{"compound": "bare AlN(10-10)", "system": "surface N atom (bonded to 3 Al, and to Si of the adsorbate; 0.2 Å above the adsorbate-free surface's top heavy atom) beside reacted SiMe4 (split into C3H9Si (on Al and N) and CH3 (on Al)), coverage 1.08 per nm²", "method": "r2SCAN+rVV10", "remark": "other products may be lower", "shortest N–Al bond length [Å]": 1.93, "distance from N to its farthest bonded Al neighbor [Å]": 1.99, "N–Si bond length to the adsorbate [Å]": 1.76}